## Ge5Si (space group Imm2)
Tersoff (force field) results
frequency of the lowest Γ-point optical mode (negative values denote imaginary frequencies): 134.1 cm-1

## BaSrHgSb2 (space group P3m1)
PET-OMAD-S (machine-learned potential) results
frequency of the lowest Γ-point optical mode (negative values denote imaginary frequencies): 55.99 cm-1

## GaNi2Al (space group Fm-3m)
vdW-DF-cx results
frequency of the lowest Γ-point optical mode (negative values denote imaginary frequencies): 160.8 cm-1

## hcp Sc (space group P63/mmc)
r2SCAN results
frequency of the lowest Γ-point optical mode (negative values denote imaginary frequencies): 128.7 cm-1

## hcp Zn (space group P63/mmc)
vdW-DF results
frequency of the lowest Γ-point optical mode (negative values denote imaginary frequencies): 89.47 cm-1

## In3Ga2P5 (space group R3m)
GFN1-xTB (tight binding) results
frequency of the lowest Γ-point optical mode (negative values denote imaginary frequencies): 36.87 cm-1

## SbVS4 (space group P-6m2)
rVV10 results
frequency of the lowest Γ-point optical mode (negative values denote imaginary frequencies): 19.28 cm-1

## ScAlN2 (space group P4/mmm), +3% (100) biaxial strain
PW91 results
frequency of the lowest Γ-point optical mode (negative values denote imaginary frequencies): -158.9 cm-1